Computed values

Task: estimate the transition-state theory on r2SCAN+rVV10 result for the reaction O-H* + Ru(dmbd)(CO)3 → O-Ru(CO)3(dmbd·H)* (Ru(dmbd)(CO)3 = tricarbonyl(2,3-dimethylbutadiene)ruthenium) at a full inhibitor layer of bis(dimethylamino)dimethylsilane (bound by SiMe2(NMe2)2 + H* → SiC4H12N* + C2H7N; 2.1 per nm²), less one molecule per cell, on amorphous SiO2 with 4.1 OH per nm² (1.45 nm² cell, gas at 10 Pa) (remark: not checked against measurements; one patch of a glass that a learned potential made; the reference layer relaxed to a lower form; the slab has a lower form; with estimated vibrations).
Answer: log10 of the frequency factor for reaction of the adsorbed molecule in s⁻¹ at 250 °C 11.1 and common logarithm of the forward reaction rate coefficient (per second, from the adsorbed state) at 250 °C -8.8

Task: estimate the DD-PBE0 on HSE06 geometries result for Nb at the Hf position (Nb(Hf)) in monoclinic hafnium oxide (space group P2₁/c) (Q = -1, S = 1, ~C1).
Answer: total spin population on the Hf atoms 0.10 electrons, total spin population on the Nb atoms 1.48 electrons and total spin population on the O atoms 0.42 electrons

Q: What does HSE06 on r2SCAN geometries give for a Ga atom (bonded to 4 O; 3.39 Å from the defect) at an O vacancy (charge 0; the missing O was bonded to 1 In and 2 Ga; nearest metals Ga at 1.5 Å, Ga at 1.6 Å, In at 2.3 Å, Zn at 3.1 Å and Ga at 3.4 Å) in a-InGaZnO (In:Ga:Zn = 1:1:2) (remark: such values missed their lab check; a learned potential made the glass)?
A: The nuclear quadrupole coupling constant C_Q of ⁷¹Ga is 19.4 MHz.

Task: estimate the CCSD(T)//ωB97X-D3(BJ) result for the gas-phase electron-impact dissociative ionization e + HfCl₂Br₂ → HfClBr₂⁺ + Cl + 2e (remark: not checked against measurements).
Answer: thermochemical reaction threshold ΔE(0 K) 12.86 eV

Task: estimate the DFT-r2SCAN result for the L12 Al3Sc(111) / 4 atomic planes of hcp Ru(0001) / L12 Al3Sc(111) junction (films in order from the bottom, supercell of 3/13/3 surface cells, strained ≤ 1.8% to match, close-packed rows of each film at 16° then 16° to those of the film below, no misorientation between the two leads) (remark: an idealized interface).
Answer: interlayer spacing (between the Ru and the upper Al3Sc) 2.19 Å, minimum Ru-Al distance between the Ru layer and the top Al₃Sc layer 2.42 angstrom and minimum Ru-Sc distance between the Ru layer and the top Al₃Sc layer 2.46 angstrom

Q: What does ωB97X-D3(BJ) give for the gas-phase reaction HfCpCl3 + Si(NH2)4 → Hf(NHSi(NH2)3)CpCl2 + HCl (second reactant: a molecular model of an amino group; surface modeled: silicon nitride)?
A: The distance between the newly bonded H and Cl atoms in the second product is 1.28 angstrom and the H–Cl Mayer bond order in the second product (new bond) is 0.99.

Task: estimate the DFT-HSE06 result for As on Zn's site in wurtzite ZnO (space group P63mc) (charge +2, spin 1/2, about C3v symmetry, nucleus: Zn with 4 O at 1.94 to 2.16 Å, 3.35 Å from the atom with the most spin, mean of 3 alike) (remark: this charge is never the stable one; the isotropic part lacks core polarization).
Answer: ⁶⁷Zn A-tensor principal value closest to zero 1.78 MHz, ⁶⁷Zn principal hyperfine coupling constant (intermediate in magnitude) 1.97 MHz and largest-magnitude principal value of the ⁶⁷Zn hyperfine tensor 2.61 MHz

Q: What does DD-PBE0 give for N-doped amorphous In-Zn-O (one N_O, In:Zn = 1:2) (in place of an O atom that was bonded to four In atoms at 2.11, 2.13, 2.26 and 2.32 Å) (remark: a learned potential made the glass; not checked against measurements, and a related check on crystals missed; one site in one model)?
A: The ΔE for filling V_O with ½N₂ (q = 0 → -1, E_F = E_CBM, negative if favorable) is 0.47 eV and the ΔE for filling V_O with ½N₂ (q = +2 → -1, E_F = E_CBM, negative if favorable) is -0.48 eV.

Task: estimate the r2SCAN+rVV10//rev-vdW-DF2 result for the Langmuir–Hinshelwood step WOCl₄* + SiH₃* → WOCl₃* + SiH₃Cl* on W(110) (remark: the same calculation in rev-vdW-DF2 missed its lab check).
Answer: activation energy relative to the separately adsorbed reactants 0.73 eV

Q: What does transition-state theory on rev-vdW-DF2//r2SCAN+rVV10 give for the reaction Ru(tmm)(CO)3 → C7H5O3Ru* + H* (by C-H scission; Ru(tmm)(CO)3 = tricarbonyl(trimethylenemethane)ruthenium) at a full inhibitor layer of acetic acid (bound by AcOH → C2H3O2* + ½ H2; 7.6 per nm²) on clean (0001) surface of ruthenium (surface cell area 1.57 nm², p = 10 Pa) (remark: not checked against measurements; from a constrained structure, not a true saddle; the inhibitors move aside, over an unknown barrier; with estimated vibrations)?
A: The common logarithm of the forward reaction rate coefficient (per second, from the adsorbed state) at 250 °C is -40.6.

Q: What does DD-RSH-CAM give for Al at the Ga position (Al(Ga)) in indium gallium zinc oxide (ZnInGaO₄) (space group R3m)?
A: The lowest value of q among the stable charge states is 0.00 e.

Task: estimate the DD-RSH-CAM result for Pt at the Si position (Pt(Si)) in α-silicon nitride (Wyckoff position 6c, coordinated by 4 N at an average distance of 1.74 Å).
Answer: shortest Pt–N separation, defect charge -1 1.97 angstrom, platinum displacement from the lattice site in the -1 charge state 0.38 angstrom, shortest Pt–N separation, defect charge -2 2.00 angstrom, platinum displacement from the lattice site in the -2 charge state 0.47 angstrom, shortest Pt–N separation, defect charge -3 2.02 angstrom and platinum displacement from the lattice site in the -3 charge state 0.62 angstrom